Q: What does RPBE//r2SCAN+rVV10 give for the reaction N-H* + HfCp(NMe2)3 → N-Hf(NMe2)3* + CpH (first ligand exchange) on (0001) surface of β-Si3N4 covered by 6.0 NH2 and 6.0 NH per nm² (slab model with a 1.50 nm² lateral cell) (remark: not checked against measurements)?
A: The precursor-state adsorption energy before reaction (negative = bound) is 0.46 eV, the reaction energy from separated reactants to separated products is 0.87 eV, the energy change from the separated reactants to the separated products, at the energetically preferred site found is 1.12 eV, the reaction energy ΔE, separated reactants → adsorbed products (before desorption) is 1.18 eV and the product desorption energy is -0.31 eV.

Q: What does ωB97M-V//r2SCAN+rVV10 give for the reaction La-O-H* + Hf(NMe2)4 → La-O-Hf(NMe2)3* + HNMe2 (next cycle's ligand exchange; following O-H* + LaCp3 → O-La(C5H5)2* + CpH and then O-La(C5H5)2* + H2O → O-La(C5H5)(OH)* + CpH and then O-La(C5H5)(OH)* + H2O → O-La(OH)2* + CpH; the grafted La is bonded to two O and two OH of the surface) on α-cristobalite SiO2(101) with 4.9 single Si-OH groups per nm² (slab model with a 1.63 nm² lateral cell) (remark: not checked against measurements; other bonds change too)?
A: The precursor-state adsorption energy before reaction (negative = bound) is -2.72 eV.

Q: What does RPBE//r2SCAN+rVV10 give for the reaction SiH3CH3(g) → SiH2CH3* + H* (dissociative adsorption) at the two atoms of the upper terrace's last dimer (bare Si and bare Si) on otherwise H-terminated Si(001)-(2×1) with rebonded SB steps (slab model with a 4.73 nm² lateral cell) (remark: not checked against measurements)?
A: The precursor-state adsorption energy before reaction (negative = bound) is 0.06 eV and the E_rxn (product vs. separated reactants) is -1.77 eV.

Task: estimate the RPBE//r2SCAN+rVV10 result for the reaction SiH3Cl(g) → SiH2Cl* + H* (dissociative adsorption) at the two atoms of one dimer (bare Ge and bare Ge) on clean Ge(001)-2×1 (2.56 nm² cell) (remark: not checked against measurements).
Answer: precursor-state adsorption energy before reaction (negative = bound) 0.07 eV and E_rxn (product vs. separated reactants) -0.81 eV

Task: estimate the ωB97M-V//r2SCAN+rVV10 result for the reaction SiH4(g) → SiH3* + H* (dissociative adsorption; SiH3 goes to the Al adatom and H to the N rest atom) at an adatom and the nearest rest atom (bare Al and bare N) on clean AlN(000-1) 2x2, Al adatom model (slab model with a 1.00 nm² lateral cell) (remark: not checked against measurements).
Answer: precursor-state adsorption energy before reaction (negative = bound) -0.68 eV, E_rxn (product vs. separated reactants) -2.66 eV and energy of the product at the best site found, relative to the separated reactants -3.28 eV

Task: estimate the HSE06-D3(BJ)//r2SCAN+rVV10 with a CCSD(T) cluster correction result for the etch step (*Si)GeCl3 + HCl(g) → *SiH + GeCl4(g) (HCl breaking the last Ge-Si back bond; once the site has reacted with 2 Cl2) on Si0.5Ge0.5(100)-(2×1) slab with every dimer atom bonded to a single Cl (Ge site with initial d(Ge–Cl) = 2.17, 2.17, 2.17 Å and d(Ge–Si) = 2.52 Å, 1.22 nm² supercell) (remark: not checked against measurements; includes the strain of a crowded layer; one random arrangement of the alloy).
Answer: adsorption energy of the unreacted molecule (negative = exothermic) -0.20 eV, reaction energy from the separated reactants to the separated products -1.83 eV, reaction energy before product desorption, relative to the separated reactants -2.21 eV and E_des of the gaseous product 0.38 eV

Q: What does RPBE//r2SCAN+rVV10 give for the reaction SiCl3CH3(g) → SiCl2CH3* + Cl* (dissociative adsorption; SiCl2CH3 goes to the C atom and Cl to the Si atom) at an atom of a step's edge and the lower terrace's nearest (bare Si and bare C) on stepped (000-1) surface of 4H-SiC (bilayer step height), all other surface sites capped by H (slab model with a 2.62 nm² lateral cell) (remark: not checked against measurements)?
A: The precursor-state adsorption energy before reaction (negative = bound) is 0.14 eV and the E_rxn (product vs. separated reactants) is 0.71 eV.

Task: estimate the HSE06-D3(BJ)//r2SCAN+rVV10 result for the reaction GaCH3(g) + NH2* → NH(GaH(CH3))* (insertion in a surface bond) at a surface Ga atom on otherwise H-covered GaN(0001) (H on three top atoms in four, a neighbouring Ga bears H, 1.05 nm² cell) (remark: not checked against measurements; the surface rearranged as it relaxed).
Answer: precursor-state adsorption energy before reaction (negative = bound) -3.10 eV and E_rxn (product vs. separated reactants) -2.16 eV